Computed values

r²SCAN+rVV10 predicts that P6/mmm YB2(11-20)/I4/mmm TiAl3(001) has a work of separation of 3.02 J/m^2, a minimum atom–atom distance between film and substrate of 2.26 Å and a contact potential difference (CPD) of -1.22 eV. r²SCAN+rVV10 predicts that Cmcm BaPdS2(010)/Cm ScAl3N4(010) [wurtzite (11-20)] has a work of separation of 0.78 J/m^2, a minimum atom–atom distance between film and substrate of 2.55 Å and a dipole-induced potential shift at the interface of -0.99 eV. r²SCAN+rVV10 gives P63/mmc Re(10-10)/I4/m Nb5Se4(110) a work of separation of 2.47 J/m^2, a minimum atom–atom distance between film and substrate of 2.53 Å and a contact potential difference (CPD) of 1.02 eV. r²SCAN+rVV10 predicts that Sb(0001) on Pd2Si(0001) (Fe2P structure) has a work of separation of 1.21 J/m^2, a work of adhesion (limited to the metal's work of cohesion) of 0.60 J/m^2, a Young contact angle θ_Y of 0 degrees and an equilibrium interface separation d_eq of 2.21 Å. r²SCAN+rVV10 predicts that Fe(110) on TaN-terminated TaN(10−11) (tungsten carbide structure) has a work of separation of 4.08 J/m^2, a work of adhesion (limited to the metal's work of cohesion) of 4.08 J/m^2, a Young contact angle θ_Y of 64 degrees and an equilibrium interface separation d_eq of 1.96 Å. r²SCAN+rVV10 predicts that Cmcm BaPd(010)/Fm-3m Pd(111) has a work of separation of 2.13 J/m^2, a minimum atom–atom distance between film and substrate of 2.66 Å and a contact potential difference (CPD) of -3.20 eV. r²SCAN+rVV10 predicts that P63/mmc Hf(10-10)/Fd-3m Lu2Ti2O7(100) (remark: this method failed a lab check: work of separation) has a work of separation of 2.52 J/m^2. r²SCAN+rVV10 predicts that Fd-3m Ca2Ta2O7(110)/Pm-3m BaSnO3(110) has a work of separation of 1.12 J/m^2, a minimum atom–atom distance between film and substrate of 1.99 Å and a dipole-induced potential shift at the interface of 0.02 eV.